First-principles data

Calculations on YPd4Au5 in C2/m with r2SCAN yield a permittivity at 633 nm (ε1) of -4.1 and a permittivity at 633 nm (ε2) of 19.

With r2SCAN, we obtain for Ta$_5$Mo$_4$Rh in P4/mmm, no. 123 a permittivity at 633 nm (ε1) of -4.8 and a permittivity at 633 nm (ε2) of 25.